Calculations on the band of the C-C stretch of CH2 bonded to C and Si (mixed with the rock of CH3 bonded to C; C-C stretch of CH3 bonded to C; the lower in wavenumber of 2 such; one mode per cell) at the reacting site after the step O-H* + Si(nPr)(OMe)3 → O-Si(nPr)(OMe)2* + MeOH on α-cristobalite SiO2(101) with 4.9 single silanols per nm² (1.6 nm² cell) with PBEsol (remark: such values missed their lab check in r2SCAN+rVV10; the product may have lower forms) yield a harmonic frequency of 881 cm-1.
Calculations on a C_O-F_O pair in monoclinic hafnium dioxide [P2₁/c] (charge +2, at a 3-fold site of O, C1 symmetry, local vibrational mode: the only one, mainly a stretch of O-C) with HSE06 at r²SCAN's lattice (remark: its lab check passed, but had no case like this) yield a harmonic vibrational frequency of 949 cm-1.
With rev-vdW-DF2, we obtain for the band of the Si-N stretch of NH2 bonded to Si (mixed with the motion of the slab's own bonds; one mode per cell) at the reacting site after the step N-H* + SiMe2(NMe2)2 → N-SiMe(NMe2)2* + CH4 on β-Si₃N₄(0001) surface terminated with 6.0 NH₂ and 6.0 NH per nm² (1.5 nm² cell) (remark: such values missed their lab check in r2SCAN+rVV10; the product may have lower forms) a harmonic frequency of 824 cm-1.
Calculations on the band of the Si-H stretch of SiH bonded to three Si (one mode per cell) at the reacting site before the step Si-H* + HfCl4 → Si-Cl* + HfHCl3 on H-terminated Si(100)-(2×1) (one H per dimer atom) (1.2 nm² cell) with PBEsol yield a harmonic frequency of 2095 cm-1.